Simulation summary

With r2SCAN, we obtain for MoGa2Al3 (P6322, #182) a formation enthalpy of -0.15 eV/atom.
With r2SCAN+rVV10, we obtain for Ba2TiSnO6 (Fm-3m, #225) a formation enthalpy of -3.03 eV/atom.